Calculated properties

r2SCAN gives Li5Sn2Bi (P4/nmm) a shear modulus of 20 GPa and a Young's modulus of 50 GPa.